Computed values

| compound | space group | system | functional | remark | result |
|---|---|---|---|---|---|
| HgAsP | R3m | Se substituting for P, 1 in 16 | HSE | doubtful: a missing or small moment may come from starting with too little spin, or none | calculated energy of the lowest unoccupied state relative to the highest occupied state 0.000 eV |
| La1 Mg1 Pt1 | P31m, #157 | neutral vacancy on the Mg sublattice (V$_{Mg}$), 27 atoms per supercell, pure elements as reference | rev-vdW-DF2 | doubtful: it includes the strain energy of another functional's geometry | E$_{form}$ 1.42 eV |
| Au3 S2 Se2 Ta1 | Cmm2, #35 | - | PET-OMat-S (machine-learned potential) | - | mean atomic volume 28.5 Å3/atom |
| C6 Nb1 Ti5 | C2/m, #12 | - | v2-sregTM | - | DOS near E$_F$ (about ±0.4 eV) 0.213 states/eV per atom |
| Cs2TeCl4Br2 | I4/mmm | - | OFR2 | doubtful: it includes the strain energy of another functional's geometry | ΔE$_f$ -1.40 eV/atom |
| Ir1 Rh3 | Pm$\bar{3}$m, #221 | (111) surface plane, 6.6 Å thin film | GGA-PBEsol | - | surface formation energy 2.50 J/m² |
| Ca6SeTe2S3 | C2 | - | M06-SX | - | calculated energy gap 2.69 eV |
| Ge2 Ti1 | P6$_2$22, #180 | (0001) surface plane, 11.3 Å thin film | GAM | doubtful: it includes the strain energy of another functional's geometry | surface formation energy 1.72 J/m² |